Computed values

1. Li₆AsSb in P-6m2: DFT-PBEsol direction-averaged hole mass m_h (harmonic mean) 0.408 m_0, G_H 26.93 GPa, isotropic Young's modulus in the Voigt–Reuss–Hill (VRH) scheme 63.34 GPa, single-crystal elastic constant C11 80.83 GPa, single-crystal elastic constant C12 19.23 GPa
2. HgSrKP in F-43m: WC formation energy from the elements -0.52 eV/atom